{"compound": "PbRbIF2", "space_group": "#63", "method": "r²SCAN", "electric field gradient Vzz at I [×10²¹ V/m²]": -1.46, "asymmetry parameter η of the I EFG tensor": 0.93, "magnitude of the I quadrupole coupling constant [MHz]": 24.3, "frequency of the uppermost I NQR line [MHz]": 6.50, "electric field gradient Vzz at F [×10²¹ V/m²]": 5.11, "asymmetry parameter η of the F EFG tensor": 0.59}
{"compound": "Ag2SbTeSe4", "space_group": "#15", "method": "r²SCAN", "electric field gradient Vzz at Sb [×10²¹ V/m²]": -2.23, "asymmetry parameter η of the Sb EFG tensor": 0.56, "magnitude of the Sb quadrupole coupling constant [MHz]": 29.2, "frequency of the uppermost Sb NQR line [MHz]": 8.32, "electric field gradient Vzz at Te [×10²¹ V/m²]": -74.5, "asymmetry parameter η of the Te EFG tensor": 0.02}